Computed values

crystal, symmetry, theory, result
Al2BiSe, R-3m, GGA-PBEsol, heat of formation -0.11 eV atom⁻¹
Y3Co2Ga, #123, HSE, volume 21.5 Å³/atom